Calculated properties

crystal, space group, system, theory, result
Ga₃Ge₄P₃, "Imm2, orthorhombic", -, an optimally tuned hybrid with spin-orbit coupling, theoretical electronic band gap 1.3 eV
SrZn₂Sb₂, "P3̄m1, trigonal", -, r²SCAN, E_f -0.6 eV/atom
Sn₂NbS₂, "R3m, rhombohedral", "wavelength: 633, thickness: 10", "r2SCAN, from the optical spectrum", intraband plasma energy ħω_p 5.70 eV
SnPBr, "P3m1, trigonal", -, r2SCAN+rVV10 with independent particles and r2SCAN+rVV10's gap, ion-clamped dielectric constant within the independent-particle approximation (IPA) 7.26; polarization anisotropy of the absorption onset 0.53 eV